First-principles data

Within r2SCAN, the (001) surface of Rh4InSe8 in F-43m (15.8 Å film) is found to have a density of states within about 0.2 eV of the Fermi energy of 0.489 states/eV per atom. Within r2SCAN, a Se substitutional on S (3-fold site) in a sheet of Sc₂S₃ (1 in every 21 substituted) is found to have a substitutional energy of 0.39 eV. A Se substitutional on Cl in a sheet of ordered In₀.₅Al₀.₅Cl₃ (1 in every 24 substituted) was studied in r2SCAN+D3(BJ)-ATM (remark: doubtful), where its electron affinity equals 6.09 eV. A La substitutional on Sr (next to 3 Mg and 9 Sr) in rhombohedral Sr₅Mg in R32, #155 (1 in every 20 substituted) was studied in PBEsol, where its density of states within about 0.4 eV of the Fermi energy equals 1.337 states/eV per atom. TaMnPt6 in P4/mmm was studied in BEEF-vdW, where its magnetic moment equals 0.60 Bohr magnetons per atom. the tetragonal Zr₆C₂N (101) surface in P4₂/mnm, #136 (film 9.5 angstroms in thickness) was studied in HSE06, where its E_vac − EF equals 3.14 eV. Within PBEsol+DMFT, a Lu substitutional on Mn in Heusler Co₂MnGa in Fm3̄m, #225 (1 in every 8 substituted) is found to have a highest long-lived on-site d-electron moment in the paramagnetic (PM) phase of 3.332 μ_B and a highest instantaneous on-site magnetic moment of the d electrons of 3.539 μ_B. Within HSE06, monoclinic Y₄SnTe₄ in C2/m, #12 is found to have a density of states within about 0.2 eV of the Fermi energy of 0.043 states/eV per atom. Cs2Rb2AsI in Cm was studied in MS-PBEl, where its calculated band gap Eg equals 0.23 eV. Neutral Cu on the In site (10-fold site) in monoclinic CaCu₄In₈ in C2/m, #12 (26-atom supercell) was studied in SOGGA, where its density of states within about 0.4 eV of the Fermi energy equals 0.332 states/eV per atom. Within HSEsol, tetragonal Sr₂Pd₄GeBi₃ in P4̄m2, #115 is found to have a density of states within about 0.4 eV of the Fermi energy of 0.412 states/eV per atom. Within PET-OMat-S (machine-learned potential), the orthorhombic MnCo₂ (001) surface in Cmcm, #63 (film 5.8 angstroms in thickness) is found to have a surface energy σ of 2.46 J m⁻².